Within PBEsol ΔSCF on r2SCAN+rVV10 geometries, a surface Zn atom (bonded to 2 F and O, and to Cl of the adsorbate; 1.3 Å below the adsorbate-free surface's top heavy atom) beside reacted HCl (split into Cl (on Zn) and H (on O)) on fluorinated wurtzite ZnO(10-10) with 11.9 F per nm² (coverage 0.75 per nm²) (remark: its lab check passed, but had no case like this; the surface is metastable, as it has a lower form; other products may be lower) is found to have a Zn 2p3/2 chemical shift referenced to the substrate's own Zn 2p3/2 line of 0.89 eV.